DFT results

With PBE, we obtain for Co2Pd2SiGe [P-6m2] (remark: not the ground state) a net magnetization of 0.4 Bohr magnetons per atom.